DFT results

Within r²SCAN+U, LaCu3Ni4O12 (space group #204) is found to have an optical absorption per unit volume of a small spherical particle in water between 400 and 700 nm of 20 μm²/μm³ and an optical absorption per unit volume of a small spherical particle in water between 700 and 1350 nm of 12 μm²/μm³.
Within r²SCAN, Pd2Au2In (space group #12) is found to have an optical absorption per unit volume of a small spherical particle in water between 400 and 700 nm of 25 μm²/μm³ and an optical absorption per unit volume of a small spherical particle in water between 700 and 1350 nm of 5.3 μm²/μm³.
Within r²SCAN, Mg2Ni2Sn (space group #15) is found to have an optical absorption per unit volume of a small spherical particle in water between 400 and 700 nm of 16 μm²/μm³ and an optical absorption per unit volume of a small spherical particle in water between 700 and 1350 nm of 4.8 μm²/μm³.
Within r²SCAN, Ti2Co3Pt3 (space group #47) is found to have an optical absorption per unit volume of a small spherical particle in water between 400 and 700 nm of 7.0 μm²/μm³ and an optical absorption per unit volume of a small spherical particle in water between 700 and 1350 nm of 1.6 μm²/μm³.